tetragonal NbVW (#107); RPA@r²SCAN; E_form: 0.01 eV/atom
monoclinic LuTaS₄ (#15); DFT (PBEsol); lowest q = 0 optical phonon frequency ν_opt (minus sign if imaginary): 69.66 cm^-1
cubic MnCo₇ (#225); WC; calculated band gap E_g: 0.00 eV
InSbS4 (P2/m), -1% uniaxial strain along [010]; optPBE-vdW; lowest q = 0 optical phonon frequency ν_opt (minus sign if imaginary): 67.05 cm^-1
orthorhombic RbAuSe (#63), on the lattice of CsAuSe; GW (G0W0@PBE); calculated band gap E_g: 3.05 eV
orthorhombic Zn₂Cd₃Se₂Te₃ (#44), at 2 GPa; PBEsol+D3(BJ); calculated minimum direct band gap: 0.873 eV
chalcopyrite cadmium silicon phosphide; r2SCAN meta-GGA; V/N: 21.2 A^3/atom
Zr2AlN (R3m); vdW-DF2; near-Fermi-level density of states (DOS, window half-width ≈ 0.2 eV): 0.461 states/eV per atom; average band velocity magnitude at E_F: 3.955 10⁵ m/s